Computed values

1. R-3 ZnSnF6(01-12) on P63/mmc MoS2(0001): r2SCAN+rVV10 interfacial work of separation 0.20 J m-2, minimum atom–atom distance between film and substrate 2.89 Å, interface dipole potential step ΔV 0.17 eV